We ran r2SCAN+rVV10//rev-vdW-DF2 on the bond-breaking step that turns adsorbed AlHF2 into adsorbed AlHF plus fluorine adatom on Al/Ni-terminated NiAl(110) (remark: this method puts whole depositions too far uphill) and found that its surface reaction energy ΔE, each adsorbate in its own cell is 1.00 eV. We ran RPBE//rev-vdW-DF2 on the (10-11) surface of NbSi2 [P6422] (outer planes as cut: NbSi/Nb/NbSi/Si at depths of 0.0/0.6/1.2/1.7 Å) (remark: not checked against measurements) and found that its surface energy (at mid-range chemical potentials) is 2.38 J/m^2. When the gas-phase ion-pair formation e⁻ + Mo(PhEt)(CO) → Mo(CO)⁻ + PhEt⁺ + e⁻ (PhEt: ethylbenzene) is calculated with B2GP-PLYP-D3(BJ)//ωB97X-D3(BJ) (remark: not checked against measurements; the double hybrid and the other functionals disagree; a ground state's spin is unsure), the minimum energy thermochemically required for the reaction at 0 K is 11.28 eV. When the gas-phase reaction BiF3 + H2O → BiF2(OH) + HF is calculated with r2SCAN-D4//PBE0-D3(BJ) (remark: not checked against measurements; the saddle lies below the separated products; the barrier from the reactants' complex may be much higher), the apparent enthalpy barrier of the single step at 298 K, relative to infinitely separated reactants is -5.0 kJ/mol. When the reaction Mo(C6H6)2 → C12H11Mo* + H* (by C-H scission) at a full inhibitor layer of aniline (bound by aniline → C6H6N* + ½ H2; 2.6 per nm²) on bare Mo(110) slab (1.54 nm² supercell, gas pressure 10 Pa) is calculated with transition-state theory on rev-vdW-DF2//r2SCAN+rVV10 (remark: not checked against measurements; an unconfirmed saddle; the inhibitors move aside, over an unknown barrier; with estimated vibrations), the Arrhenius Ea of the reaction from the adsorbed state at 250 °C is 1.71 eV, the log10(k/s⁻¹) from the adsorbed state at 250 °C is -4.8 and the log10 kr (reverse reaction, kr in s⁻¹) at 250 °C is 10.7. We ran PBEsol on an yttrium dopant on a tantalum site in WC-type TaN (remark: not checked against measurements) and found that its algebraically smallest eigenvalue of Pij, the elastic dipole tensor (positive if the crystal expands) is 9.5 eV, its intermediate eigenvalue of the elastic dipole tensor (positive for lattice expansion) is 13.6 eV and its highest principal component of the elastic dipole tensor, P_max (positive for expansion of the host) is 13.6 eV. We ran HSE06 on r2SCAN geometries on an In atom (bonded to 6 O; 3.56 Å from the defect) at interstitial H (charge -1; as a hydroxyl; nearest metals Ga at 2.3 Å, In at 2.4 Å, In at 2.6 Å, Zn at 2.7 Å and In at 2.9 Å) in In-Ga-Zn oxide (amorphous, 2:1:2 metal atomic ratio) (remark: such values missed their lab check, which had only other elements; a learned potential made the glass; metals trap two of the electrons, and in HSE06 such forms are almost never as stable as charge +1) and found that its ¹¹⁵In nuclear quadrupole coupling constant (C_Q) is 146 MHz. When a copper dopant on a carbon site in Mo2C [Pbcn] is calculated with optB86b-vdW on r2SCAN geometries (remark: not checked against measurements), the heat of solution of copper (references: bulk Cu, diamond-phase carbon) is 4.57 eV. We ran PBE0-D3(BJ) on gaseous [BaF2]2 and found that its shortest center-to-ligand Ba-F distance is 2.250 Å, its longest Ba-F bond length, centre to ligand is 2.609 Å, its intrinsic atomic orbital charge on the central Ba is 1.91 e, its q(Ba) of the central atom from Bader analysis is 1.71 e and its r(M···M) between the two central atoms is 3.537 Å. When t-phase ZrO2 (P42/nmc) with 6.25% Pb (cation-site basis) and 3.12% compensating O vacancies (O-site basis) (fully relaxed, single Zr30Pb2O62 SQS) is calculated with LDA (remark: the same calculation in r2SCAN+rVV10 missed its lab check), the mean static relative permittivity at constant strain is 40.5, the ε_min^S (static, smallest principal value) is 32.4, the middle principal static relative permittivity at fixed strain is 36.6 and the largest principal static relative permittivity ε^S is 52.6. When the isolated neutral He–Hg diatomic system (lowest-lying electronic state obtained) is calculated with scalar-relativistic r2SCAN, the ε_HOMO(R = 2.4 Å) is -6.77 eV, the ε_HOMO(R = 2.6 Å) is -6.86 eV, the ε_HOMO(R = 2.8 Å) is -6.92 eV and the ε_HOMO(R = 3 Å) is -6.96 eV. We ran r2SCAN on interstitial O at the asymmetric 22° grain boundary (10 -9 -1 7)/(5 -11 6 7) in hcp Ru (site ranked 2 of 136 from the most stable by a learned potential, 0.84 solute atoms per nm²) (remark: not checked against measurements) and found that its segregation energy vs. lowest-energy bulk site in Ru (E_seg < 0: bound) is -2.48 eV.